PBEsol run on LaMg2Si2 (I4/mmm) finished: ρph(300 K) in the ab plane = 30.69 μΩ cm, phonon resistivity ρph parallel to c at room temperature = 9.714 μΩ cm, EPC constant λ = 0.359, conduction-electron mean free path at room temperature = 8.426 nm